We ran ωB97X-D3(BJ) on gaseous Co(NH2)(cod)⁺ (quartet, cation of: amido(1,5-cyclooctadiene)cobalt) and found that its zero-point energy is 5.677 eV.

When gaseous SnH3(hmds)⁺ (doublet, cation of: (bis(trimethylsilyl)amido)trihydridotin) is calculated with ωB97X-D3(BJ), the zero-point energy is 6.843 eV.

When gaseous BMe2Ph⁻ (doublet, anion of: dimethyl(phenyl)borane) is calculated with ωB97X-D3(BJ) (remark: more diffuse functions might bind the anion more), the zero-point energy is 4.506 eV.

We ran ωB97X-D3(BJ) on gaseous Zr(NMe2)3(O2CH) (name: tris(dimethylamido)(formato)zirconium) and found that its zero-point energy is 7.343 eV.

We ran ωB97X-D3(BJ) on gaseous Ge(MeCp)2⁻ (doublet, rearranged, anion of: bis(methylcyclopentadienyl)germanium) and found that its zero-point energy is 6.019 eV.

We ran ωB97X-D3(BJ) on gaseous SbMe2Ph⁺ (doublet, cation of: dimethyl(phenyl)antimony) and found that its zero-point energy is 4.484 eV.

When gaseous NbCl5(SMe2) (name: pentachloro(dimethyl sulfide)niobium) is calculated with ωB97X-D3(BJ), the zero-point energy is 2.336 eV.

We ran ωB97X-D3(BJ) on gaseous Zr(OMe)4(SMe2) (name: (dimethyl sulfide)tetramethoxozirconium) and found that its zero-point energy is 6.650 eV.